First-principles data

When a free-standing (011) slab of polar orthorhombic (Pca21) ZrO2 with 8 cation layers (c as the polar axis, biaxial strain of -3%, OH⁻/H⁺ adsorbed on the positive/negative polar surfaces, 1 each per 36 Å²) is calculated with one-shot HSE06 on r2SCAN+rVV10 orbitals and geometries (remark: not checked against measurements; the bare film is only metastable; it may have no barrier to the lower form; only metastable), the reaction energy relative to the bare film per pair of charges added to the surfaces, with uptake of H2O (negative if favorable) is -4.021 eV.